Calculations on Ba4PdN2Br in R-3m with r2SCAN+rVV10 yield a relative mass increase Δm/m0 for the first Mg uptake step of 1.3 %.
With r2SCAN+rVV10, we obtain for Sc2YTe3 in P63/mmc, #194 a relative mass increase Δm/m0 for the first Mg uptake step of 13.0 %.